DFT results

* non-crystalline InGaZnO4, O atom (bonded to 1 In and 2 Ga; 3.93 Å from the defect) at an O vacancy holding two H (charge +2; as one H on metal and a hydroxyl; the missing O was bonded to 2 In and 1 Zn; nearest metals In at 2.0 Å, In at 2.3 Å, Zn at 2.7 Å, Ga at 3.4 Å and Ga at 3.6 Å): r2SCAN (remark: such values missed their lab check; a learned potential made the glass; the structure isn't a minimum in HSE06) quadrupole coupling C_Q of ¹⁷O 4.15 MHz, field-gradient asymmetry η 0.53